Ag2 Br4 Na1 Rb1 (I222)
functional: r²SCAN+SOC
SOC-induced valence-band spin splitting: 0.00 meV
spin splitting ΔCB: 0.00 meV

LiZrPdGa (F-43m)
functional: r²SCAN+SOC
SOC-induced valence-band spin splitting: 29 meV
spin splitting ΔCB: 0.00 meV
spin-splitting coefficient αCB: 0.06 eV Å